First-principles data

- (20-1)-oriented SrTi(PO4)2 surface (C2/c), terminated by a half layer of SrO2, with 2 O beneath, from the bulk band edges: r2SCAN electron affinity (EA) 4.77 eV
- copper tantalum niobium selenide Cu6TaNbSe8 (F-43m), Mg_{Cu} center: HSE06 (remark: further charges may be stable) E(+/0) - E_VBM 1.48 eV, E_CBM - E(+/0) 0.82 eV
- gallium aluminum oxide GaAlO3 (Pna2_1), Mg_{Ga} center, Wyckoff position 4a (0.18, 0.84, 0.19): r2SCAN with HSE06 band edges (remark: further charges may be stable) ZPL of the conduction-band-to-defect transition (initial charge state 0) 3.51 eV, Franck–Condon shift for electron capture at charge 0 1.37 eV, mean phonon energy of the q → q − 1 electron-capture transition with q = 0 68 meV, lower limit of the Huang-Rhys parameter for electron capture at q = 0 20.1, classical NMP barrier (e⁻ capture, initial charge state 0) 0.84 eV, vertical emission energy for radiative electron capture by the 0 state 2.14 eV
- yttrium phosphide YP5 (P2_1/m), Si_{P} center, Wyckoff position 4f (0.38, 0.59, 0.05): r2SCAN with HSE06 band edges E(0/-) - E_VBM 0.28 eV, E_CBM - E(0/-) 0.42 eV
- Dy3SnC (Pm-3m), (111) surface, ending in half a plane of C over Dy3Sn: r2SCAN out-of-plane displacement of outer carbon atoms (positive away from the slab centre) -0.37 Å
- α-SrAl2O4, Si_{Al} center, Wyckoff position 2a (0.22, 0.32, 0.71): HSE06 E(+/0) - E_VBM 5.87 eV, E_CBM - E(+/0) 0.08 eV, E(0/-) - E_VBM 5.91 eV, E_CBM - E(0/-) 0.04 eV
- copper zinc tin selenide Cu2ZnSnSe4 (I-42m), V_{Se} center, under the most favorable growth conditions for the defect: r2SCAN with HSE06 band edges energy of defect formation with the Fermi level at the gap centre 1.37 eV
- wurtzite InP (P63mc), self-trapped electron: r2SCAN+rVV10 (remark: no self-trapped carrier was found) self-trapping energy EST 0.00 eV
- KLi4NbO5 (P-1), Mg on Li's site, site 2i at 0.16 -0.0 0.38: r2SCAN with HSE06 band edges E(+/0) - E_VBM 4.66 eV, E_CBM - E(+/0) 0.93 eV
- lithium nitride LiN3 (C2/m), V_{N} center, Wyckoff position 2d (0, 0.5, 0.5): r2SCAN with HSE06 band edges zero-phonon line for hole capture in charge state 0 3.39 eV, Franck–Condon shift for hole capture at charge 0 1.65 eV, average vibrational quantum for hole capture by a center of charge 0 137 meV, lower limit on the Huang–Rhys factor for hole capture by a center of charge 0 12.0, classical activation barrier to radiationless hole capture at a centre of charge 0 0.46 eV, PL peak position for radiative hole capture by the 0 charge state 1.75 eV
- c-Si, (Sb_{Si}–Ge_{Si}) defect complex: HSE06 association energy (isolated defects minus complex) for Fermi energy at the valence band edge 0.02 eV, association energy (isolated defects minus complex) for Fermi energy at mid-gap 0.02 eV, association energy (isolated defects minus complex) for Fermi energy at the conduction band edge 0.02 eV, association energy (isolated defects minus complex) for neutral defects 0.02 eV
- (111)-oriented inverse perovskite Ba3PbO surface, terminated by a half layer of O, with Ba3Pb beneath: r2SCAN+rVV10 workfunction 2.65 eV